With r2SCAN+rVV10, we obtain for LaOI (P4/nmm, tetragonal) a dn_avg/dP of 47.87 10⁻³ per GPa, a max. stress optical coefficient (SOC) of 30.74 per TPa, a max. AOFM for longitudinal acoustic waves of 230.70 10⁻¹⁵ s³/kg and a maximum n⁷p²/(ρv) for Brillouin scattering of 655 10⁻⁹ m² s/kg.
Calculations on K3SbTe3 (P213) with r2SCAN+rVV10 yield a dn_avg/dP of 97.84 10⁻³ per GPa, a max. stress optical coefficient (SOC) of 52.01 per TPa, a max. AOFM for longitudinal acoustic waves of 226.52 10⁻¹⁵ s³/kg and a maximum n⁷p²/(ρv) for Brillouin scattering of 1312 10⁻⁹ m² s/kg.
With r2SCAN+rVV10, we obtain for LiVCl6 (R-3) a dn_avg/dP of 106.09 10⁻³ per GPa, a max. stress optical coefficient (SOC) of 135.63 per TPa, a max. AOFM for longitudinal acoustic waves of 827.28 10⁻¹⁵ s³/kg and a maximum n⁷p²/(ρv) for Brillouin scattering of 8757 10⁻⁹ m² s/kg.
With r2SCAN+rVV10, we obtain for CsCuTeS3 (P213, cubic) a dn_avg/dP of 91.04 10⁻³ per GPa, a max. stress optical coefficient (SOC) of 64.2 per TPa, a max. AOFM for longitudinal acoustic waves of 224.58 10⁻¹⁵ s³/kg and a maximum n⁷p²/(ρv) for Brillouin scattering of 2867.9 10⁻⁹ m² s/kg.
With r2SCAN+rVV10, we obtain for Ag2CuVO4 (P1, triclinic) a dn_avg/dP of 17.11 10⁻³ per GPa, a max. stress optical coefficient (SOC) of 36.2 per TPa, a max. AOFM for longitudinal acoustic waves of 35.08 10⁻¹⁵ s³/kg and a maximum n⁷p²/(ρv) for Brillouin scattering of 1650.4 10⁻⁹ m² s/kg.
With r2SCAN+rVV10, we obtain for Tl5VO5 (P1, triclinic) a dn_avg/dP of 82.71 10⁻³ per GPa, a max. stress optical coefficient (SOC) of 85.42 per TPa, a max. AOFM for longitudinal acoustic waves of 546.60 10⁻¹⁵ s³/kg and a maximum n⁷p²/(ρv) for Brillouin scattering of 5977.4 10⁻⁹ m² s/kg.
With r²SCAN, we obtain for NaW2SbO8 (P1, triclinic) a dn_avg/dP of 37.97 10⁻³ per GPa, a max. AOFM for longitudinal acoustic waves of 102.29 10⁻¹⁵ s³/kg and a maximum n⁷p²/(ρv) for Brillouin scattering of 1027.6 10⁻⁹ m² s/kg.
With r2SCAN+rVV10, we obtain for Tl2GeS4 (P-1, triclinic) a dn_avg/dP of 85.68 10⁻³ per GPa, a max. stress optical coefficient (SOC) of 109.6 per TPa, a max. AOFM for longitudinal acoustic waves of 446.68 10⁻¹⁵ s³/kg and a maximum n⁷p²/(ρv) for Brillouin scattering of 5200.7 10⁻⁹ m² s/kg.
With r2SCAN+rVV10, we obtain for TiGeCl6 (R3, rhombohedral) a dn_avg/dP of 161.42 10⁻³ per GPa, a max. stress optical coefficient (SOC) of 169.87 per TPa, a max. AOFM for longitudinal acoustic waves of 997.63 10⁻¹⁵ s³/kg and a maximum n⁷p²/(ρv) for Brillouin scattering of 10746 10⁻⁹ m² s/kg.
Calculations on Hg2GaCl5 (P2/c) with r2SCAN+rVV10 yield a dn_avg/dP of 96.58 10⁻³ per GPa, a max. stress optical coefficient (SOC) of 68.3 per TPa, a max. AOFM for longitudinal acoustic waves of 193.20 10⁻¹⁵ s³/kg and a maximum n⁷p²/(ρv) for Brillouin scattering of 1366 10⁻⁹ m² s/kg.
Calculations on Cs2TlP7 (Cm, monoclinic) with r2SCAN+rVV10 yield a dn_avg/dP of 100.20 10⁻³ per GPa, a max. AOFM for longitudinal acoustic waves of 474.50 10⁻¹⁵ s³/kg and a maximum n⁷p²/(ρv) for Brillouin scattering of 3426.2 10⁻⁹ m² s/kg.
Calculations on In2MoO6 (P321, trigonal) with r²SCAN yield a dn_avg/dP of -1.35 10⁻³ per GPa, a max. stress optical coefficient (SOC) of 6.41 per TPa, a max. AOFM for longitudinal acoustic waves of 1.92 10⁻¹⁵ s³/kg and a maximum n⁷p²/(ρv) for Brillouin scattering of 45.9 10⁻⁹ m² s/kg.
Calculations on YNbO4 (P2/c, monoclinic) with r2SCAN+rVV10 yield a dn_avg/dP of 2.12 10⁻³ per GPa, a max. stress optical coefficient (SOC) of 5.49 per TPa, a max. AOFM for longitudinal acoustic waves of 1.06 10⁻¹⁵ s³/kg and a maximum n⁷p²/(ρv) for Brillouin scattering of 113 10⁻⁹ m² s/kg.
With r²SCAN, we obtain for SrSc2O4 (Cmcm) a dn_avg/dP of 0.85 10⁻³ per GPa, a max. stress optical coefficient (SOC) of 4.43 per TPa, a max. AOFM for longitudinal acoustic waves of 0.41 10⁻¹⁵ s³/kg and a maximum n⁷p²/(ρv) for Brillouin scattering of 47.3 10⁻⁹ m² s/kg.
With r²SCAN, we obtain for Rb2BrCl5 (P21/m, monoclinic) a dn_avg/dP of 57.61 10⁻³ per GPa, a max. stress optical coefficient (SOC) of 89.92 per TPa, a max. AOFM for longitudinal acoustic waves of 125.93 10⁻¹⁵ s³/kg and a maximum n⁷p²/(ρv) for Brillouin scattering of 1511 10⁻⁹ m² s/kg.
With r²SCAN, we obtain for Cu3AlGeS5 (P1, triclinic) a dn_avg/dP of -15.31 10⁻³ per GPa, a max. stress optical coefficient (SOC) of 39.81 per TPa, a max. AOFM for longitudinal acoustic waves of 73.76 10⁻¹⁵ s³/kg and a maximum n⁷p²/(ρv) for Brillouin scattering of 753.1 10⁻⁹ m² s/kg.